Calculations on hole carriers in CuAlTeS (space group Cc) with HSE06+SOC yield a S (600 K, doping 1e+18 cm⁻³) of 592 uV/K, a S (600 K, doping 1e+19 cm⁻³) of 398 uV/K, a S (600 K, doping 1e+20 cm⁻³) of 232 uV/K and a S (600 K, doping 1e+21 cm⁻³) of 131 uV/K. Calculations on electrons in KSmTe2 (space group R-3m) with r²SCAN+SOC yield a S (600 K, doping 1e+18 cm⁻³) of -622 uV/K, a S (600 K, doping 1e+19 cm⁻³) of -424 uV/K, a S (600 K, doping 1e+20 cm⁻³) of -233 uV/K and a S (600 K, doping 1e+21 cm⁻³) of -84 uV/K. With r²SCAN+SOC, we obtain for holes in BiTeO4 (space group C2) a S (600 K, doping 1e+18 cm⁻³) of 732 uV/K, a S (600 K, doping 1e+19 cm⁻³) of 533 uV/K, a S (600 K, doping 1e+20 cm⁻³) of 336 uV/K and a S (600 K, doping 1e+21 cm⁻³) of 145 uV/K. With HSE06+SOC, we obtain for electrons in Ba2OBr2 (space group Ibam) a S (600 K, doping 1e+18 cm⁻³) of -519 uV/K, a S (600 K, doping 1e+19 cm⁻³) of -324 uV/K, a S (600 K, doping 1e+20 cm⁻³) of -149 uV/K and a S (600 K, doping 1e+21 cm⁻³) of -43 uV/K. With r²SCAN+SOC, we obtain for electrons in the conduction band of ErCuPb (space group P6_3mc) (remark: The undoped crystal's own electrons and holes change the coefficient by 10 μV/K or more up to 10²¹ per cm³ at 300 K, up to 10²¹ at 600 K and up to 10²¹ at 900 K, and the second set's often at heavier doping and lower temperature too. Those values hang on the overlap, and on giving electrons and holes the same relaxation time. r2SCAN can close a real gap. In the DFT code and without spin-orbit coupling, HSE06 gives these bands no gap) a S (600 K, doping 1e+18 cm⁻³) of -26 uV/K, a S (600 K, doping 1e+19 cm⁻³) of -26 uV/K, a S (600 K, doping 1e+20 cm⁻³) of -27 uV/K and a S (600 K, doping 1e+21 cm⁻³) of -27 uV/K. With HSE06+SOC, we obtain for electrons in the conduction band of MgCdTeSe (space group R3m) a S (600 K, doping 1e+18 cm⁻³) of -354 uV/K, a S (600 K, doping 1e+19 cm⁻³) of -170 uV/K and a S (600 K, doping 1e+20 cm⁻³) of -54 uV/K. Calculations on electrons in the conduction band of strontium magnesium diphosphate (space group P2_1/c) with HSE06+SOC yield a S (600 K, doping 1e+18 cm⁻³) of -490 uV/K, a S (600 K, doping 1e+19 cm⁻³) of -295 uV/K and a S (600 K, doping 1e+20 cm⁻³) of -121 uV/K. With HSE06+SOC, we obtain for hole carriers in Mg2SeS (space group I-42d) a S (600 K, doping 1e+18 cm⁻³) of 748 uV/K, a S (600 K, doping 1e+19 cm⁻³) of 550 uV/K, a S (600 K, doping 1e+20 cm⁻³) of 354 uV/K and a S (600 K, doping 1e+21 cm⁻³) of 172 uV/K. With HSE06+SOC, we obtain for electrons in the conduction band of AlGeTe3 (space group P-31m) a S (600 K, doping 1e+18 cm⁻³) of -642 uV/K, a S (600 K, doping 1e+19 cm⁻³) of -447 uV/K, a S (600 K, doping 1e+20 cm⁻³) of -265 uV/K and a S (600 K, doping 1e+21 cm⁻³) of -104 uV/K. Calculations on hole carriers in BaCu2P2S6 (space group P-1) with HSE06+SOC yield a S (600 K, doping 1e+18 cm⁻³) of 713 uV/K, a S (600 K, doping 1e+19 cm⁻³) of 515 uV/K, a S (600 K, doping 1e+20 cm⁻³) of 321 uV/K and a S (600 K, doping 1e+21 cm⁻³) of 145 uV/K. With r²SCAN+SOC, we obtain for electrons in the conduction band of CaRhIn4 (space group Pmma) (remark: The undoped crystal's own electrons and holes change the coefficient by 10 μV/K or more up to 10²¹ per cm³ at 300 K, up to 10²¹ at 600 K and up to 10²¹ at 900 K, and the second set's often at heavier doping and lower temperature too. Those values, of which some even have their sign reversed, hang on the overlap, and on giving electrons and holes the same relaxation time. HSE06 gives these bands no gap) a S (600 K, doping 1e+18 cm⁻³) of 1 uV/K, a S (600 K, doping 1e+19 cm⁻³) of 1 uV/K, a S (600 K, doping 1e+20 cm⁻³) of 2 uV/K and a S (600 K, doping 1e+21 cm⁻³) of 5 uV/K. With HSE06+SOC, we obtain for hole carriers in titanium niobium phosphate (space group R3c) (remark: The holes are so heavy that they may hop rather than move in bands, which the calculation assumes) a S (600 K, doping 1e+18 cm⁻³) of 789 uV/K, a S (600 K, doping 1e+19 cm⁻³) of 591 uV/K, a S (600 K, doping 1e+20 cm⁻³) of 392 uV/K and a S (600 K, doping 1e+21 cm⁻³) of 196 uV/K. With r²SCAN+SOC, we obtain for electrons in cubic perovskite RbPbF3 (space group Pm-3m) a S (600 K, doping 1e+18 cm⁻³) of -476 uV/K, a S (600 K, doping 1e+19 cm⁻³) of -281 uV/K and a S (600 K, doping 1e+20 cm⁻³) of -116 uV/K. With r²SCAN+SOC, we obtain for hole carriers in Ag3TaSe2S2 (space group Cmm2) a S (600 K, doping 1e+18 cm⁻³) of 670 uV/K, a S (600 K, doping 1e+19 cm⁻³) of 473 uV/K, a S (600 K, doping 1e+20 cm⁻³) of 283 uV/K and a S (600 K, doping 1e+21 cm⁻³) of 118 uV/K. With r²SCAN+SOC, we obtain for electrons in the conduction band of Mg2Pt3O8 (space group C2/m) a S (600 K, doping 1e+18 cm⁻³) of -754 uV/K, a S (600 K, doping 1e+19 cm⁻³) of -556 uV/K, a S (600 K, doping 1e+20 cm⁻³) of -358 uV/K and a S (600 K, doping 1e+21 cm⁻³) of -162 uV/K. Calculations on hole carriers in Tm2CdGe2 (space group P4/mbm) with DFT-HSE06 yield a S (600 K, doping 1e+18 cm⁻³) of 2 uV/K, a S (600 K, doping 1e+19 cm⁻³) of 2 uV/K, a S (600 K, doping 1e+20 cm⁻³) of 2 uV/K and a S (600 K, doping 1e+21 cm⁻³) of 3 uV/K. Calculations on electrons in the conduction band of Cd2TeSe (space group R3m) with r²SCAN+SOC (remark: The undoped crystal's own electrons and holes change the coefficient by 10 μV/K or more up to 10¹⁸ per cm³ at 900 K, and the second set's often at heavier doping and lower temperature too. Those values hang on the gap, and on giving electrons and holes the same relaxation time. r2SCAN usually makes a gap too narrow. HSE06 gives these bands a gap of 0.77 eV) yield a S (600 K, doping 1e+18 cm⁻³) of -281 uV/K and a S (600 K, doping 1e+19 cm⁻³) of -124 uV/K. With HSE06+SOC, we obtain for hole carriers in TiS5 (space group Cmcm) a S (600 K, doping 1e+18 cm⁻³) of -3 uV/K, a S (600 K, doping 1e+19 cm⁻³) of 49 uV/K and a S (600 K, doping 1e+20 cm⁻³) of 60 uV/K. Calculations on electrons in ScInS3 (space group P21/m) with r²SCAN+SOC yield a S (600 K, doping 1e+18 cm⁻³) of -694 uV/K, a S (600 K, doping 1e+19 cm⁻³) of -496 uV/K, a S (600 K, doping 1e+20 cm⁻³) of -302 uV/K and a S (600 K, doping 1e+21 cm⁻³) of -128 uV/K. Calculations on electrons in ScAgSn (space group P-62m) with HSE06+SOC yield a S (600 K, doping 1e+18 cm⁻³) of -15 uV/K, a S (600 K, doping 1e+19 cm⁻³) of -15 uV/K, a S (600 K, doping 1e+20 cm⁻³) of -16 uV/K and a S (600 K, doping 1e+21 cm⁻³) of -13 uV/K. Calculations on electrons in the conduction band of caesium tetrafluoroberyllate (space group Pnma) with r²SCAN+SOC yield a S (600 K, doping 1e+18 cm⁻³) of -483 uV/K, a S (600 K, doping 1e+19 cm⁻³) of -288 uV/K and a S (600 K, doping 1e+20 cm⁻³) of -117 uV/K. Calculations on electrons in the conduction band of KYGeS4 (space group P2_1) with r²SCAN+SOC yield a S (600 K, doping 1e+18 cm⁻³) of -694 uV/K, a S (600 K, doping 1e+19 cm⁻³) of -495 uV/K, a S (600 K, doping 1e+20 cm⁻³) of -298 uV/K and a S (600 K, doping 1e+21 cm⁻³) of -102 uV/K. Calculations on hole carriers in SnF3 (space group Fm-3m) with r²SCAN+SOC yield a S (600 K, doping 1e+18 cm⁻³) of 753 uV/K, a S (600 K, doping 1e+19 cm⁻³) of 554 uV/K, a S (600 K, doping 1e+20 cm⁻³) of 355 uV/K and a S (600 K, doping 1e+21 cm⁻³) of 153 uV/K. Calculations on electrons in the conduction band of Ba3SrN2F2 (space group Cm) with HSE06+SOC yield a S (600 K, doping 1e+18 cm⁻³) of -620 uV/K, a S (600 K, doping 1e+19 cm⁻³) of -422 uV/K, a S (600 K, doping 1e+20 cm⁻³) of -231 uV/K and a S (600 K, doping 1e+21 cm⁻³) of -74 uV/K.